Compound, Symmetry, System, Method, Result
orthorhombic Lu3O4Br, Cmcm, temperature: 300, Boltzmann equation in r2SCAN, "avg. lattice thermal conductivity (LTC) at 300 K with the r2SCAN meta-GGA 6.9 W/m-K; minimum over directions of the lattice thermal conductivity κl at 300 K from r2SCAN Boltzmann transport 4.97 W/m-K; lattice thermal conductivity anisotropy ratio κ_max/κ_min at 300 K (BTE, r2SCAN) 1.67; mean relative phonon linewidth at 300 K (r2SCAN) 1.3 %; proportion of κL due to wave-like phonon tunnelling at 300 K (Boltzmann equation, r2SCAN) 3.28 %"
monoclinic Pd2TiO6, P21/m, -, r²SCAN, modulus of rigidity 44 GPa; modulus of elasticity in tension 115 GPa
Li2ZnTiO4, I-42m, temperature: 300, "Boltzmann equation in PET-MAD, on a structure that the potential relaxed and DFT didn't", "average lattice thermal conductivity at 300 K from the Boltzmann transport equation with a machine-learned potential 16.72 W/m-K; maximum directional lattice thermal conductivity κ_lat at T = 300 K (BTE with MLIP force constants) 19.96 W/m-K; lattice thermal conductivity along the least conductive direction at 300 K (BTE, machine-learned potential) 10.25 W/m-K; lattice thermal conductivity anisotropy ratio κ_max/κ_min at 300 K (BTE, machine-learned potential) 1.95; orientation-averaged phonon thermal conductivity at 300 K excluding phonon-isotope scattering (BTE with MLIP force constants) 17.68 W/m-K; mean frequency-normalised phonon linewidth at 300 K from MLIP-based Boltzmann transport 1.05 %"
hexagonal Zr2ZnO, P63/mmc, -, r²SCAN, theoretical electronic band gap 0.00 eV